Calculated properties

r2SCAN+rVV10 run on AgVP2Se6 in P1, no. 1 finished: formation enthalpy = -0.4 eV/atom
r2SCAN run on HfNb3N6 in P21/m, no. 11 finished: formation enthalpy = -1.3 eV/atom
r2SCAN+rVV10 run on Si3C5 in P-43m finished: formation enthalpy = 0.2 eV/atom
r2SCAN run on Tm3AlO6 in R-3, no. 148 finished: formation enthalpy = -3.8 eV/atom
r2SCAN+rVV10 run on stannic selenide in P-1, no. 2 finished: formation enthalpy = -0.4 eV/atom [expt.: SnSe2 (P-3m1): formation enthalpy -125 kJ/mol (298 K)]
r2SCAN run on Ca2Ce4HfN8 in I4/mmm finished: formation enthalpy = -1.5 eV/atom
r2SCAN run on CaMg2AsP in P21/m, no. 11 finished: formation enthalpy = -1.1 eV/atom
r2SCAN run on CsScHf3N5 in R3m, no. 160 finished: formation enthalpy = -1.7 eV/atom